DFT results

crystal	system	theory	remark	energy relative to the polar form [meV per 8-atom cell]
monolayer of TiOI₂ isostructural with NbOI₂	antipolar, every other row of unit cells flipped, at the polar lattice constant	LDA	not checked against measurements; rough, as the gap is nearly or fully closed; the gap closes away from the polar form, so it's sensitive to the k-mesh	0.4
single NbOI₂-type layer of NbOClI placed with Cl at the top and I at the bottom	undistorted form, cell fixed to the polar phase	r²SCAN+rVV10	not checked against measurements	24.13
monolayer TaOFCl (NbOI₂ type, ordered Cl/F bridges, metals paired across the chlorine bridges)	undistorted form, cell fixed to the polar phase	PBEsol	not checked against measurements; it has no polar well	0.0
single-layer NbOI₂ sheet with the NbOI₂-type lattice	nonpolar phase at the polar phase's lattice constants, under +4% biaxial strain	HSE06 on r²SCAN+rVV10 geometries	not checked against measurements	479.86